Computed values

At the PET-MAD-S 1.6+D3(BJ) (machine-learned potential) level, KNaSe (P4/nmm) shows a formation energy of -1.29 eV/atom. According to PET-MAD-S 1.6 (machine-learned potential), RuRhAl$_{2}$ (Pm) has a formation energy of -0.99 eV/atom. According to RPBE, TaW$_{2}$Re (F$\bar{4}$3m) (remark: doubtful: it includes the strain energy of another functional's geometry) has a formation energy of -0.12 eV/atom. At the PBEsol level, La$_{2}$HfN$_{2}$S$_{2}$ (P$\bar{6}$m2) (remark: doubtful: it includes the strain energy of another functional's geometry) shows a formation energy of -1.60 eV/atom. According to SevenNet-0+D3(BJ) (machine-learned potential), Li$_{2}$PbGeTe$_{4}$ (I$\bar{4}$) has a formation energy of -0.43 eV/atom. According to PBE, LaY$_{3}$O$_{6}$ (Pm) has a formation energy of -3.46 eV/atom. According to r²SCAN, PbCdS$_{2}$ (P4/mmm) has a formation energy of -0.63 eV/atom. At the PBE level, HfRuTiN$_{3}$ (Imm2) (remark: doubtful: it includes the strain energy of another functional's geometry) shows a formation energy of -1.09 eV/atom.